Simulation summary

formula & space group & system & method & remark & result \\
\hline
Sc2Ge2Te5 & P-3m1 & Sb substituting for Te (next to 3 Ge and 3 Sc), 20% Sb & revTPSS & - & theoretical E$_{LUMO}$ − E$_{HOMO}$ 0.000 eV \\
Ge$_{4}$STe$_{3}$ & Cm, #8 & Ga$_{\mathrm{Ge}}$ (site 1 of 3), 12.5% Ga-doped & RPBE & - & theoretical E$_{LUMO}$ − E$_{HOMO}$ 0.000 eV \\
SiGe & R3m & Ga substituting for Si (next to 3 Ge and 1 Si), under +2.4% of biaxial strain in the (0001) plane ({111} on the underlying cubic axes), 1 in 16 & GFN1-xTB (tight binding) & - & theoretical E$_{LUMO}$ − E$_{HOMO}$ 0.000 eV \\
Ga2NAs & P3m1 & Ge substituting for As (site 1 of 2), 12.5% Ge & DFT-PBEsol & - & theoretical E$_{LUMO}$ − E$_{HOMO}$ 0.000 eV \\
ZrTi$_{3}$O$_{8}$ (zirconium titanium oxide) & P2, #3 & neutral V$_{\mathrm{Ti}}$ (site 1 of 3), 24-atom simulation cell & HSEsol & - & theoretical E$_{LUMO}$ − E$_{HOMO}$ 1.633 eV; net magnetic moment of the simulation cell (spin only) 4 μ_B; largest local magnetic moment (spin contribution) 0.799 μ_B \\
PdTe$_{2}$ (palladium telluride) & Pa-3, #205 & Ir$_{\mathrm{Pd}}$, 1 in every 8 substituted & BLYP+U & - & theoretical E$_{LUMO}$ − E$_{HOMO}$ 0.000 eV \\
In$_{5}$AlSb$_{6}$ (indium aluminum antimonide) & Pmm2, #25 & neutral V$_{\mathrm{Sb}}$ (site 2 of 4), 24-atom simulation cell & DFT-PBEsol & - & theoretical E$_{LUMO}$ − E$_{HOMO}$ 0.000 eV \\
HfZrO4 & I41/a & N substituting for O, 6.25% N & DFT-PBE & - & theoretical E$_{LUMO}$ − E$_{HOMO}$ 1.187 eV \\
Ga$_{8}$As$_{7}$S & Cm, #8 & dopants close together & DFT-PBEsol & - & theoretical E$_{LUMO}$ − E$_{HOMO}$ 0.000 eV \\
MnSiO$_{4}$ & Cmmm, #65 & Fe$_{\mathrm{Mn}}$, 1 in every 6 substituted & LDA+U & - & theoretical E$_{LUMO}$ − E$_{HOMO}$ 0.000 eV \\
C & C2/m & neutral H interstitial, 36-atom cell & rev-vdW-DF2 & - & theoretical E$_{LUMO}$ − E$_{HOMO}$ 0.000 eV \\
SnSi$_{3}$ (tin silicide) & P-4m2, #115 & Bi$_{\mathrm{Sn}}$, 10% Bi-doped & WC & - & theoretical E$_{LUMO}$ − E$_{HOMO}$ 0.000 eV \\
Sn2GeSeTe2 & P3m1 & P substituting for Te (next to 3 Ge and 3 Sn), 1 in 8 & DFT-PBEsol & - & theoretical E$_{LUMO}$ − E$_{HOMO}$ 0.000 eV \\
ZnSnO$_{3}$ (zinc tin oxide) & R32, #155 & Ag$_{\mathrm{Zn}}$, 12.5% Ag-doped & PBE+D3(BJ) & - & theoretical E$_{LUMO}$ − E$_{HOMO}$ 0.000 eV \\
In$_{2}$AlSb$_{2}$As & P3m1, #156 & neutral O$_{\mathrm{i}}$, 24-atom simulation cell & DFT (r2SCAN) & - & theoretical E$_{LUMO}$ − E$_{HOMO}$ 0.018 eV \\
ZrS3 & P21/m & N substituting for S (site 3 of 3), under +2% of biaxial strain in the (001) plane, 1 in 24 & B3LYP & - & theoretical E$_{LUMO}$ − E$_{HOMO}$ 1.987 eV; net magnetic moment of the simulation cell (spin only) 1 μ_B; largest local magnetic moment (spin contribution) 0.313 μ_B \\
Sb$_{3}$TeSe$_{2}$ & P-3m1, #164 & S$_{\mathrm{Te}}$, 1 in every 8 substituted & HSE03 & - & theoretical E$_{LUMO}$ − E$_{HOMO}$ 0.154 eV \\
Hg6S2Se3Te & P3m1 & N substituting for S (site 2 of 2), 1 in 8 & DFT (LDA) & doubtful: the moment doesn't fit the electron count, so bands are partly filled on this k-mesh & theoretical E$_{LUMO}$ − E$_{HOMO}$ 0.000 eV \\
In$_{6}$Ga$_{2}$Se$_{5}$S$_{3}$ & P3m1, #156 & Pb$_{\mathrm{In}}$ (site 4 of 6), 16.7% Pb-doped & DFT (LDA) & - & theoretical E$_{LUMO}$ − E$_{HOMO}$ 0.000 eV \\
Ru-Cu-Al compound RuCuAl & F-43m, #216 & Ga$_{\mathrm{Al}}$, 1 in every 8 substituted & DFT-PBE & - & theoretical E$_{LUMO}$ − E$_{HOMO}$ 0.000 eV \\
WMoSTe$_{3}$ & P3m1, #156 & P$_{\mathrm{S}}$, 1 in every 4 substituted & DFT (LDA) & - & theoretical E$_{LUMO}$ − E$_{HOMO}$ 0.000 eV \\
InAs & I-4m2 & under -3% of biaxial strain in the (001) plane & DFT (r2SCAN) & - & theoretical E$_{LUMO}$ − E$_{HOMO}$ 0.120 eV \\
BiSbTe$_{3}$ & - & neutral V$_{\mathrm{Te}}$ (next to 2 Bi and 1 Sb) in a sheet, 20-atom simulation cell & hybrid DFT (HSE06) & - & theoretical E$_{LUMO}$ − E$_{HOMO}$ 0.713 eV \\
GaAlNP & R3m, #160 & Mg$_{\mathrm{Ga}}$, 14.3% Mg-doped & DFT (LDA) & doubtful: the moment doesn't fit the electron count, so bands are partly filled on this k-mesh & theoretical E$_{LUMO}$ − E$_{HOMO}$ 0.000 eV \\